Computed values

* MnP-type iridium monosilicide, (001) surface, 12.5-Å-thick slab: GGA-PBEsol N(E) within ~0.2 eV of E_F 0.466 states/eV per atom
* MnAs (Pnma), (100) surface, 8.1 Å film: GGA-PBEsol E_vac − E_F 4.90 eV
* orthorhombic HfZr2Ni3Al3 (Amm2), (010) surface, 11.9-Å-thick slab: GGA-PBE mean nearest-neighbour (NN) spacing 2.554 Å, separation of the film's two opposite outermost atomic planes 10.49 Å, shortest interatomic distance d_min 2.458 Å
* rhombohedral Ga2NAs (R3m), (11-20) surface, 3.6-Å-thick slab: r²SCAN (remark: doubtful: it includes the strain energy of another functional's geometry) surface energy 0.22 J m-2